We ran DFT (LDA) on CaInSiH in P3m1, no. 156 and found that its lowest optical phonon at the zone centre (negative if imaginary) is 136.0 cm⁻¹.